Computed values

According to GGA-PBEsol, tetragonal Sr2CeSnO6 in P4/mmm (at 9 GPa) has a volume change of -5.587 %.

At the GGA-PBEsol level, tetragonal Sr2NbTiO6 in P4/mmm (+2% uniaxial strain along [001]) shows an electronic DOS in a window of about ±0.2 eV centered on the Fermi energy of 0.192 states/eV per atom, a total energy per atom referenced to zero strain of 4.771 meV/atom and a stress along the uniaxial loading direction (positive for tension) of 5.842 GPa.